Simulation summary

Task: estimate the r2SCAN result for Ca2Au3Ga4Ge (#115).
Answer: ε″ (interband, 3 eV) 11 and ε″ (interband, 5 eV) 5.5

Q: What does r2SCAN give for WNi9In2 (P4/mmm)?
A: The average volume of tungsten atoms by Bader partitioning is 13.3 Å^3, the average volume of nickel atoms by Bader partitioning is 11.7 Å^3 and the average volume of indium atoms by Bader partitioning is 14.1 Å^3.